Calculated properties

- WHg2TlF6(010) surface (#71), 7.8 Å thick film: rev-vdW-DF2 electronic density of states near the Fermi level (within about 0.2 eV) 1.525 states/eV per atom
- β-As2Te3, Si atom occupying an As lattice site (Si_As), 1 of 14 replaced: PET-OMat-S+D3(BJ) (machine-learned potential) substitutional energy 0.05 eV
- BaCaRu3O10 (#8): r²SCAN (remark: doubtful) E_f -1.66 eV atom⁻¹
- ordered ZrZnGa0.5Al0.5(11-20) surface (#187), 8.5 Å thick film: r²SCAN electronic density of states near the Fermi level (within about 0.2 eV) 0.529 states/eV per atom
- Na5HCl4 (I4/mmm), neutral Na vacancy (next to 2 Cl and 4 H), 30-atom cell: r2SCAN+D3(BJ) net spin magnetisation per cell 1 μB, maximum site-projected spin moment 0.847 μB
- MnCo4Ga3 (#166), neutral vacant Mn site (Va_Mn), 32 atoms/cell: PBEsol (remark: doubtful) net spin magnetisation per cell 12.74 μB
- MoReS3Se (#8), two-dimensional crystal, layer count 3: r2SCAN+D3(BJ) cleavage energy Ecl 0.50 J/m2
- Ba3Ga4Si2(110) surface (#12), 16.2 Å thick film: LDA electronic density of states near the Fermi level (within about 0.2 eV) 0.522 states/eV per atom
- LaY3Ag4O4 (#107): PBEsol mean atomic volume 18.5 Å³/atom
- InAl5Sb2As4 (#6): PET-MAD-S 1.6 (machine-learned potential) longitudinal acoustic velocity (polycrystalline average) 4.897 km s⁻¹, transverse acoustic velocity vT in polycrystalline form 2.746 km s⁻¹, ΘD (elastic) 307.5 K
- Ti5VGa6(001) surface (#71), 5.8 Å thick film: r2SCAN+D3(BJ)-ATM surface energy per unit area 1.80 J/m2
- ε1-Cu3Ge(001) surface, 4.5 Å thick film: HSE06 (remark: doubtful) electronic density of states near the Fermi level (within about 0.2 eV) 0.220 states/eV per atom